Calculated properties

Compound & System & Method & Remark & Result \\
\hline
substitution of Si by Mg at the coincidence interface formed by the Si-terminated (111) surface of CoSi$_{2}$ and the N-terminated (0001) surface of WC-type TaN & one solute per 0.86 nm² of interface, lattice-matched at 7:12 surface cells with a 10.9° twist, mismatch strain of -2.2% and -2.2% taken up by TaN & r2SCAN meta-GGA & not checked against measurements; an idealized interface, with no sites tried inside the TaN; a lower structure may exist; the clean interface may be only metastable; the conductor would break within itself first; the fracture surfaces are metastable & free-surface segregation energy from a substitutional site in bulk CoSi2 (negative if bound) (solute on the TaN fracture surface) -2.63 eV \\
Ru replacing Co at the coincident-site interface formed by Si-terminated CoSi$_{2}$(111) and Si-terminated 3C-SiC(111) & one solute per 1.10 nm² of interface, lattice-matched at 9:13 surface cells with a 13.9° twist, mismatch strain of 1.5% and 1.5% taken up by SiC & r2SCAN meta-GGA & not checked against measurements; an idealized interface, with no sites tried inside the SiC; includes a transfer of charge that parted faces wouldn't have & free-surface segregation energy from a substitutional site in bulk CoSi2 (negative if bound) (solute on the SiC fracture surface) 0.96 eV \\